Simulation summary

formula	functional	d(C_ads–Ru_surf), shortest [Å]	adsorbate C–H bond length [Å]	max. C-C bond length (adsorbate) [Å]
CH3C(CH2)CH3 adsorbate on Ru(10-11)	rev-vdW-DF2	2.15	1.15	1.51